Task: estimate the RPBE on rescaled rev-vdW-DF2 geometries result for one iridium atom incorporated substitutionally on the titanium sublattice 4.5 Å beneath the C49-TiSi2(021) surface terminated by silicon (setting with a < c < b) (remark: the same calculation in rev-vdW-DF2 missed its lab check on pure metals; the real surface would probably be partly covered by its own adatoms).
Answer: substitution energy of Ir for Ti relative to bulk Ir and bulk Ti 2.03 eV

Q: What does RPBE on rescaled rev-vdW-DF2 geometries give for Mg in place of one Ru atom 3.9 Å below the stepped Ru(10-15) surface (remark: the same calculation in rev-vdW-DF2 missed its lab check on pure metals)?
A: The substitution energy of Mg for Ru relative to bulk Mg and bulk Ru is 0.44 eV.

Task: estimate the BEEF-vdW on rescaled rev-vdW-DF2 geometries result for Sn in place of one Si atom 0.6 Å below the Si-terminated hexagonal MoSi2(10-11) surface (remark: the same calculation in rev-vdW-DF2 missed its lab check on pure metals).
Answer: E_f(Sn_Si) with μ_Sn from solid α-Sn and μ_Si from solid Si -0.09 eV and solute segregation energy (zero at the corresponding site 4.5 Å deep, negative where this site is more stable) -2.29 eV

Q: What does r²SCAN+rVV10 on rescaled rev-vdW-DF2 geometries give for Sc-terminated ScSi(010) with one Si atom 5.4 Å below the surface replaced by Ag (axes c < a < b) (remark: the same calculation in rev-vdW-DF2 missed its lab check on pure metals)?
A: The substitution energy of Ag for Si relative to bulk Ag and bulk Si is 1.84 eV.